First-principles data

With HSEsol, we obtain for a (110) film of Ag1 Ti4 Zn1 (about 8 Å thick) a calculated band gap of 0.00 eV.

Calculations on Ba2CuAgAs2 in Amm2 with HSE06 yield a calculated band gap of 0.45 eV.

Calculations on a sheet of AlB3N2P2 in Cm (2 layers) with HSE06+D3 yield a calculated band gap of 2.52 eV.

With LDA, we obtain for a sheet of SiSe in Cmc21 (3 layers) a calculated band gap of 0.51 eV.

Calculations on a (11-20) film of C3 Nb2 Ta2 (about 8 Å thick (on the ordered crystal's own axes), with V for the outermost Ta) with PBEsol yield a calculated band gap of 0.00 eV.

Calculations on Ag1 Au1 Ca4 N2(010) in Amm2 (7.0 Å film) with PBEsol (remark: doubtful: the gap is so narrow that the bands may be crossed or inverted) yield a calculated band gap of 0.02 eV.

With LDA, we obtain for Fr2 I6 Th1(10-10) in P-3m1 (14.5 Å film) a calculated band gap of 3.16 eV.

With HSE06, we obtain for Au4 Cu5 Pt1(101) in P4/mmm (11.0 Å film) a calculated band gap of 0.00 eV.

Calculations on Hf3 S2 Se1 Te3 in P31m with sX-LDA yield a calculated band gap of 0.00 eV.

Calculations on As1 Ru1 Se1(001) in P2_1/c (8.5 Å film) with revTPSS (remark: doubtful: a missing or small moment may come from starting with too little spin, or none) yield a calculated band gap of 0.00 eV.

Calculations on Mg1 Pt1 Sc1(10-10) in P-62m (12.3 Å film) with r2SCAN+SOC yield a calculated band gap of 0.00 eV.

Calculations on Nb8 Ta1 Ti2(001) in C2/m (12.3 Å film) with HISS yield a calculated band gap of 0.00 eV.